Simulation summary

crystal; space group; case; method; z(H) − z(highest film atom) [Å]; minimum distance between adsorbed H and its nearest Co neighbor [Å]
Co; No. 194; unsupported 1.19-nm-thick nanosheet with (0001) faces, made, 6 atomic layers, with 9.6 H atoms/nm² adsorbed in an ordered layer on the top face; PBEsol; 0.94; 1.69